polar o-HfO2 with 6.25% of the cations replaced by Al and 1.56% of the O sites left vacant as compensation, biaxially strained (-2%) (001) film, one Hf30Al2O63 special quasi-random supercell, monodomain state, direction 1 the long axis and direction 3 the polar axis, with P measured from fluorite by DFT (r2SCAN) (remark: not checked against measurements) → piezoelectric constant d33,f of a clamped film (along its normal) -1.49 pm/V
isolated W⁰–Au⁰ atom pair, lowest state found, classical two-body scattering using the repulsive portion of V(R), COM collision energy by scalar-relativistic ωB97M-V (remark: not checked against measurements) → momentum-transfer cross section (at 100 eV) 5.49 Å², momentum-transfer cross section (at 300 eV) 3.68 Å², momentum-transfer cross section (at 1000 eV) 2.22 Å², momentum-transfer cross section (at 3000 eV) 1.31 Å²
amorphous HfO2 network, one He atom, at the TS in the bottleneck ring (5 Hf, 5 O) of one supercell, centered 0.93 Å from the nearest atom of the undistorted network, nearest contact 1.95 Å (He–Hf) by r2SCAN+rVV10 (remark: a learned potential made the glass; bonds of the glass change) → harmonic wavenumber of the guest with the glass held still (highest mode) 970 cm-1, harmonic wavenumber of the guest with the glass held still (2nd highest mode) 240 cm-1
amorphous Si36N22C28H54 (SiCN:H, [H] = 39 at.%), reaction Si-C + H2 → Si-H + H-C of one molecule with one Si-C bond, one bond chosen for a low TS, 1.95 Å long, coordination 2 N + 2 C at the attacked Si and 1 H + 3 Si at the leaving C, angles to the bond at that C 85°, 108°, 122° by r2SCAN on r2SCAN+rVV10 geometries (remark: the same calculation in r2SCAN+rVV10 missed its lab check on reaction energies; the glass is a bond-switching model) → reaction energy (from the free gas and the empty glass, negative if favourable) -0.42 eV
gaseous ZrHF, name: fluorohydridozirconium by ωB97X-D3(BJ) → Zr-H distance 1.874 Å, Zr-F distance 1.904 Å, F-Zr-H angle 121 degrees
Zn/1H-WS2 free-standing monolayer with two adjacent top-face S monovacancies (one Zn atom) by r2SCAN+rVV10 (remark: this method missed its lab check) → binding energy (at its deepest site, against the free atom, positive if bound) 0.67 eV, energy relative to the free atom (at the transition state for passing through) 3.10 eV, energy relative to bulk Zn (at its deepest site) 1.01 eV, energy relative to bulk Zn (at the transition state for passing through) 4.79 eV, energy relative to an adatom on the pristine sheet (at its deepest site) -0.50 eV, energy relative to an adatom on the pristine sheet (at the transition state for passing through) 3.27 eV
gas-phase reaction ZrCl3(OiPr) → ZrCl3 + OiPr by a collision-limit estimate on PBE0-D3(BJ) (remark: not checked against measurements) → log10 of an upper bound on the high-pressure rate constant in s⁻¹ (200 °C) -34.5, log10 of an upper bound on the high-pressure rate constant in s⁻¹ (300 °C) -25.3, log10 of an upper bound on the high-pressure rate constant in s⁻¹ (400 °C) -18.7
monoclinic gallium oxide, pair made of a missing O atom and a missing O atom, 3-fold Ga-coordinated O site (mean distance 1.91 Å) and 4-fold Ga-coordinated O site (mean distance 2.01 Å), total magnetic moment 1 μB for q = +3 and 0 μB for q = +2, metastable configuration for q = +2 by hybrid DFT (HSE06) (remark: one charge is never the lowest (negative U); the pair isn't bound at some charges; such barriers missed their lab check, and real ones can be far lower) → classical capture barrier from the configuration-coordinate curves (electron capture at charge +3) 0.52 eV, Marcus capture barrier (electron capture at charge +3) 0.24 eV
reaction Ir(hfac)(CO)2* + O* → Ir(CF3C(O)CC(CF3)O)(CO)2* + OH* on Ir(211), hfac: hexafluoroacetylacetonate by harmonic transition-state theory on rev-vdW-DF2 (remark: this method missed its lab check on barriers) → log10 of the forward rate constant in s⁻¹ (200 °C, per site at unit coverages) -9.4, log10 of the forward rate constant in s⁻¹ (300 °C, per site at unit coverages) -5.5, log10 of the forward rate constant in s⁻¹ (400 °C, per site at unit coverages) -2.7, log10 of the backward rate constant in s⁻¹ (300 °C, per site at unit coverages) -4.1
gaseous HfH by PBE0-D3(BJ) (remark: spin-orbit coupling is treated only roughly) → dipole moment 1.41 D, HOMO energy -4.67 eV, computed HOMO-LUMO gap 2.86 eV, zero-point energy 10.1 kJ/mol, standard entropy at 298 K 218 J/(mol K), harmonic wavenumber of the strongest infrared band 1684 cm-1
dissociation of adsorbed AlBrI2 into AlI2* and Br* on Al-terminated Al3Ta(110) by RPBE//rev-vdW-DF2 → activation barrier from the adsorbed reactant 0.28 eV, energy of the transition state relative to the gas-phase reactant -1.28 eV
ScRhGe (P-62m), structure optimized with r2SCAN by r2SCAN + Boltzmann transport with a constant mean free path (remark: this method missed its lab check; the mean Hall coefficient's sign depends on the scattering that is assumed; so anisotropic that a polycrystal's value can lie far from the mean) → ordinary weak-field Hall coefficient at 295 K (negative if electron-like) (field along a) 8.14 ×10⁻¹⁰ m³/C, ordinary weak-field Hall coefficient at 295 K (negative if electron-like) (field along c) -51.4 ×10⁻¹⁰ m³/C, ordinary weak-field Hall coefficient at 295 K (negative if electron-like) (averaged over directions) -11.7 ×10⁻¹⁰ m³/C
amorphous In-Ga-Zn oxide (In:Ga:Zn = 1:1:2), O atom (neighbours Ga at 1.86 Å (which has 4 O), In at 2.10 Å (5 O), In at 2.11 Å (4 O); 3.51 Å from the defect) at an O vacancy (charge +1; the missing O was bonded to 1 In, 1 Ga and 2 Zn; nearest metals Zn at 1.8 Å, In at 2.0 Å, Zn at 2.3 Å, Ga at 2.5 Å and Zn at 3.2 Å) by DFT (r2SCAN) (remark: a learned potential made the glass; it may ionize in a larger cell; this form is never the stable one in HSE06) → net s spin on the atom (in its PAW sphere) 0.007 electrons, net p spin on the atom (in its PAW sphere) 0.042 electrons
Al3Zr (I4/mmm), off-center F on Al's site, the 4e Al site, D023 structure by RPBE + defect scattering theory (remark: not checked against measurements) → residual resistivity in the dilute limit (averaged over directions) 32.6 μΩ cm per at.%
wurtzite GaN co-doped with Ca (16.7% of cation sites) and Ti (16.7% of cation sites), (0001) film, 0% biaxial strain, one Ga32Ca8Ti8N48 SQS by r2SCAN+rVV10 → effective coordination number of N 3.5, mean bond length of N 1.962 Å
tetragonal (P42/nmc) HfO2 with Ti on 6.25% of the cation sites, stress-free, one quasi-random Hf30Ti2O64 cell by r2SCAN+rVV10 (remark: not checked against measurements; the tetragonal cell is distorted, and is tetragonal only on average; the cell is held, and may deform if free) → mean optical permittivity 4.82
amorphous Si3N4 with surface densities of 4.3 NH2 and 4.3 NH per nm², reaction N-H* + AlHMe2 → N-AlMe2* + H2 (AlHMe2 = hydridodimethylaluminium), 1.16 nm² surface unit cell, gas-phase pressure of 10 Pa by transition-state theory on HSE06-D3(BJ)//r2SCAN+rVV10 (remark: r2SCAN+rVV10 missed its lab check on sticking probabilities; a higher saddle may lie on the way; its edge-sharing tetrahedra may be unusually reactive; one patch of a glass that a learned potential made; the slab has a lower form) → log10 of the net rate per site in s⁻¹, ignoring competing reactions (150 °C) 4.3, log10 of the net rate per site in s⁻¹, ignoring competing reactions (250 °C) 4.5, log10 of the net rate per site in s⁻¹, ignoring competing reactions (350 °C) 4.4, log10 of the net rate per site in s⁻¹, ignoring competing reactions (450 °C) 4.4
formation of Al(CH3CH(CH2)CH3)2* and Me-amd* from Al(CH3CH(CH2)CH3)2(Me-amd)* on a NiAl(110) slab terminated by aluminum and nickel, Me-amd: N,N'-dimethylacetamidinate by harmonic transition-state theory on RPBE//rev-vdW-DF2 → log10 of the backward rate constant in s⁻¹ (300 °C, per site at unit coverages) 5.5, log10 of the reaction probability per collision from the gas (300 °C) -16.6
gas-phase dissociation SiCl3(OMe)⁻ → SiCl2(OMe) + Cl⁻ by ωB97M-V//ωB97X-D3(BJ) (remark: not checked against measurements) → dissociation energy at 0 K 1.62 eV
BuNH2 adsorbed on amorphous SiO2 with 4.1 OH per nm², adsorbed as the whole molecule, 0.69 per square nanometre by r2SCAN+rVV10 (remark: one small patch, and a learned potential made the glass; the surface is metastable, as it has a lower form) → shortest hydrogen bond (O-H···N, from the surface's H to the acceptor) 1.42 Å, largest change in C-N bond length on adsorption 0.019 Å
pristine TiN(100), reaction Mo(NtBu)2(NMe2)2 → Mo(NtBu)2(NMe2)* + NMe2* (Mo(NtBu)2(NMe2)2 = bis(tert-butylimido)bis(dimethylamido)molybdenum) at a full inhibitor layer of aniline (bound by aniline → C6H6N* + ½ H2; 4.5 per nm²), less one molecule per cell,, in-plane cell area 1.78 nm² by rev-vdW-DF2//r2SCAN+rVV10 (remark: not checked against measurements; other bonds change too; the inhibitors move aside, over an unknown barrier) → reaction energy (from the separated reactants to the adsorbed products) 0.71 eV
SiMe3(OMe) adsorbed on bare Rh(111), adsorbed as the whole molecule, 1.01 per square nanometre by rev-vdW-DF2 (remark: the same calculation in r2SCAN+rVV10 missed its lab check) → adsorption energy (negative if bound) -0.75 eV
silicon carbodiimide nitride (Aea2), O replacing N, 8b site, CN = 1 (C), d_avg = 1.21 Å by DFT (r2SCAN) → distance from the O atom to its nearest neighbour, C (charge +1) 1.21 Å, displacement of the O atom from the lattice site (charge +1) 0.04 Å, distance from the O atom to its nearest neighbour, C (charge 0) 1.33 Å, displacement of the O atom from the lattice site (charge 0) 0.10 Å, distance from the O atom to its nearest neighbour, C (charge -1) 1.38 Å, displacement of the O atom from the lattice site (charge -1) 0.37 Å
CH2NH* ⟶ CHNH* + H* at the Si-terminated (011) facet of RhSi (MnP structure type, lattice constants b < a < c) by harmonic transition-state theory on rev-vdW-DF2 (remark: this method missed its lab check on barriers) → log10 of the forward rate constant in s⁻¹ (200 °C) 7.0, log10 of the forward rate constant in s⁻¹ (300 °C) 8.1, log10 of the forward rate constant in s⁻¹ (400 °C) 8.9, log10 of the backward rate constant in s⁻¹ (300 °C, per site at unit coverages) 7.7, log10 of the reaction probability per collision from the gas (300 °C) 0.0